Computed values

r2SCAN with HSE06 band edges gives V on Bi's site in tetragonal zircon BiVO4 (I41/amd) a unpaired electrons (charge +2) of 0.00, a unpaired electrons (charge +1) of 1, a unpaired electrons (charge 0) of 2 and a unpaired electrons (charge -1) of 3.
r2SCAN+rVV10 with HSE06 band edges predicts that iodine at the tellurium position in silver aluminum ditelluride (I-42d) has a unpaired electrons (charge +1) of 0.00, a unpaired electrons (charge 0) of 1 and a unpaired electrons (charge -1) of 0.00.
r2SCAN with HSE06 band edges predicts that La on Sr's site in SrBe3O4 (P-62c) (remark: further charges may be stable) has a unpaired electrons (charge +1) of 0.00 and a unpaired electrons (charge 0) of 1.
r2SCAN with HSE06 band edges predicts that niobium at the zirconium position in ordered Hf0.75Zr0.25O2 (P1) has a unpaired electrons (charge +1) of 0.00, a unpaired electrons (charge 0) of 1 and a unpaired electrons (charge -1) of 2.